| crystal | space group | theory | electron band mass [mₑ] |
|---|---|---|---|
| YInF6 | P4/mmm | PBEsol | 0.57 |